Simulation summary

We ran r2SCANh on BaSrCeO4 (space group Pnma) and found that its calculated band gap E_g is 3.01 eV. When Nb4FeOs3Sb4 (space group P-43m, No. 215) is calculated with DFT-HSE06, the calculated band gap E_g is 0.97 eV. We ran r2SCANh on Na2IrN (space group Cmcm, No. 63) and found that its calculated band gap E_g is 0.43 eV. When Mo3HSF23 (space group P42mc) is calculated with DFT-HSE06, the calculated band gap E_g is 4.93 eV. We ran GW (G0W0@r2SCAN) on Be4TeS3 (space group Pmn21) (start: r²SCAN) and found that its calculated band gap E_g is 4.50 eV. As measured, Pb3O4 (P42/mbc) has a band gap of 2.1 eV (diffuse reflectance spectroscopy). When Pb3O4 (space group P42/mbc) is calculated with DFT-HSE06, the calculated band gap E_g is 2.17 eV. As measured, Pb2Ru2O6.5 (alloy, pyrochlore) has a band gap of 0 eV (metallic, no gap). When Pb4Ru4O13 (space group Pmma) is calculated with DFT-r2SCAN, the calculated band gap E_g is 0.00 eV. When CaCN2 (space group R-3m) is calculated with DFT-HSE06, the calculated band gap E_g is 4.86 eV. When Ba8Bi3AsSe2 (space group P1, No. 1) is calculated with DD-r2SCANH with spin-orbit coupling, the calculated band gap E_g is 1.24 eV. We ran G0W0 with spin-orbit coupling on CaAg4PbBi2Cr16O56 (space group I4, No. 79) and found that its calculated band gap E_g is 1.65 eV. We ran DFT-HSE06 on Na2BaGeTe4 (space group I-42m, No. 121) and found that its calculated band gap E_g is 1.27 eV. We ran DFT-r2SCAN on La2SmO4I (space group P4/mmm, No. 123) (remark: 4f levels left out) and found that its calculated band gap E_g is 3.16 eV.